## TiRe3N2 (space group P63/mmc)
r²SCAN results
magnetization M: 0.00 μB per atom